Computed values

compound & symmetry & functional & result \\
\hline
Fm-3m RbCl(100) on P21/c La2SiO5(010) & - & r2SCAN+rVV10 with HSE06 band edges & valence-band edge of RbCl above that of La$_2$SiO$_5$ -1.17 eV; conduction-band edge of RbCl above that of La$_2$SiO$_5$ -1.12 eV \\
HoHg(110) [Pm$\bar{3}$m] on top of YbHg(110) [Pm$\bar{3}$m] & - & r2SCAN+rVV10 & work of interfacial separation 2.25 J/m2; closest atomic contact across the interface 3.14 Å; V$_{CPD}$ 0.371 eV \\
cubic In1 Ni2 Sc1 & #225 & r²SCAN & bulk modulus B$_0$ 133 GPa \\
Au(111) [Fm$\bar{3}$m] on top of XeIF$_7$(001) [I4/m], fit 2 & - & r2SCAN+rVV10 & closest atomic contact across the interface 2.72 Å; interfacial dipole -0.997 eV \\